vdW-DF predicts that HfZrC$_2$ (space group No. 194) has a N(E) within ~0.4 eV of E$_F$ of 0.180 states/eV per atom. LAK gives NaLiTiCrSe$_4$ (space group No. 3) (2 + 2 superlattice) (remark: doubtful) a N(E) within ~0.4 eV of E$_F$ of 0.218 states/eV per atom. MGGAC predicts that half-Heusler YbPtSb has a N(E) within ~0.4 eV of E$_F$ of 0.646 states/eV per atom. PBEsol gives Al$_6$N$_3$P$_2$As (space group No. 6) a N(E) within ~0.4 eV of E$_F$ of 0.058 states/eV per atom. rSCAN gives ZrTiSi (space group No. 129) (1 + 1 superlattice) a N(E) within ~0.4 eV of E$_F$ of 0.801 states/eV per atom. r2SCAN+rVV10 predicts that HfNbCSe (space group No. 187) has a N(E) within ~0.4 eV of E$_F$ of 0.336 states/eV per atom. r2SCAN predicts that Ir$_2$PtNi (space group No. 119) has a N(E) within ~0.4 eV of E$_F$ of 1.100 states/eV per atom. PBEsol predicts that V$_2$SiGeO$_4$ (space group No. 166) (1 + 1 superlattice) has a N(E) within ~0.4 eV of E$_F$ of 0.576 states/eV per atom. r2SCAN gives Ta$_6$AgAu (space group No. 123) (1 + 1 superlattice) a N(E) within ~0.4 eV of E$_F$ of 0.844 states/eV per atom. mBEEF predicts that MgNbFeCo (space group No. 123) (2 + 2 superlattice) has a N(E) within ~0.4 eV of E$_F$ of 0.392 states/eV per atom. HSE12s gives WRu$_2$In (space group No. 225) a N(E) within ~0.4 eV of E$_F$ of 1.095 states/eV per atom. LDA gives HfTiAg$_2$ (space group No. 11) (2 + 2 superlattice) (remark: doubtful: the average over energy may be far from the value at the Fermi level itself, and can even change the other way) a N(E) within ~0.4 eV of E$_F$ of 0.550 states/eV per atom. PBEsol predicts that ZrCrV$_4$C$_2$ (space group No. 12) (2 + 2 superlattice) has a N(E) within ~0.4 eV of E$_F$ of 0.725 states/eV per atom. LAK gives La2FeIrPd2Sb4 (space group P4mm) (1 + 1 superlattice) a N(E) within ~0.4 eV of E$_F$ of 0.563 states/eV per atom. MS2 predicts that Pt$_2$B (space group No. 58) has a N(E) within ~0.4 eV of E$_F$ of 0.318 states/eV per atom. PBEsol predicts that HfTi$_6$In (space group No. 187) has a N(E) within ~0.4 eV of E$_F$ of 1.216 states/eV per atom. r2SCAN predicts that V2Ru2CoNiPt2 (space group Pmmm) (2 + 2 superlattice) has a N(E) within ~0.4 eV of E$_F$ of 0.829 states/eV per atom. r2SCAN predicts that InBi (indium bismuthide) (space group No. 11) (4 + 4 superlattice) (remark: doubtful) has a N(E) within ~0.4 eV of E$_F$ of 0.390 states/eV per atom. r2SCAN predicts that CaCoAuSiGe (space group No. 115) (4 + 4 superlattice) has a N(E) within ~0.4 eV of E$_F$ of 0.414 states/eV per atom, a spin polarization around the Fermi energy of -10.77 % and a highest spin magnetic moment among all atomic sites of 1.598 Bohr magnetons. WC predicts that Hf3Zr3Ru4Ir2 (space group P4/mmm) (1 + 1 superlattice) has a N(E) within ~0.4 eV of E$_F$ of 0.605 states/eV per atom. BLYP predicts that MoTeSeF (space group No. 10) (1 + 1 superlattice) (remark: doubtful: the cells may differ in a second way, such as a distortion that only some of them made, so their differences needn't come from the stated change) has a N(E) within ~0.4 eV of E$_F$ of 0.443 states/eV per atom. r2SCAN predicts that VCuAl (space group No. 129) has a N(E) within ~0.4 eV of E$_F$ of 0.531 states/eV per atom. r2SCAN predicts that Sr2Pd2Ga (space group Fdd2) has a N(E) within ~0.4 eV of E$_F$ of 0.472 states/eV per atom. r2SCAN predicts that SnGeSi$_2$C$_2$ (space group No. 25) (2 + 2 superlattice) has a N(E) within ~0.4 eV of E$_F$ of 0.173 states/eV per atom. HSE03+SOC predicts that PdCu$_3$ (space group No. 139) has a N(E) within ~0.4 eV of E$_F$ of 0.242 states/eV per atom. LDA (VWN) predicts that Cr3Si-type trimolybdenum silicide has a N(E) within ~0.4 eV of E$_F$ of 0.493 states/eV per atom. rev-vdW-DF2 predicts that Ba$_2$Cu$_2$BiAs (space group No. 164) (2 + 2 superlattice) has a N(E) within ~0.4 eV of E$_F$ of 0.264 states/eV per atom. HSE06 predicts that Ta$_2$NiIrP$_2$ (space group No. 31) (2 + 2 superlattice) has a N(E) within ~0.4 eV of E$_F$ of 0.355 states/eV per atom. optB88-vdW predicts that CrV2C (space group Cmcm) has a N(E) within ~0.4 eV of E$_F$ of 0.713 states/eV per atom. r2SCAN predicts that TiAlB$_4$ (space group No. 191) (2 + 2 superlattice) has a N(E) within ~0.4 eV of E$_F$ of 0.188 states/eV per atom. LDA predicts that TaRuCoAl (space group No. 216) has a N(E) within ~0.4 eV of E$_F$ of 0.785 states/eV per atom, a spin polarization around the Fermi energy of 8.24 % and a highest spin magnetic moment among all atomic sites of 0.279 Bohr magnetons. rSCAN gives CaF2-type nickel disilicide a N(E) within ~0.4 eV of E$_F$ of 0.271 states/eV per atom.